Simulation summary

With PBEsol on HSE06 geometries, we obtain for Lu_Hf in HfO₂ [Pca2₁] (charge +1, spin 1, about C1 symmetry, nucleus: Hf with 7 O at 2.02 to 2.18 Å, 3.13 Å from the atom with the most spin) (remark: a lower, rearranged state exists; the electron may be partly the host's own; the isotropic part lacks core polarization) an isotropic ¹⁷⁷Hf hyperfine coupling a of -10.9 MHz and an axial ¹⁷⁷Hf hyperfine coupling b (A∥ = a + 2b) of 0.28 MHz.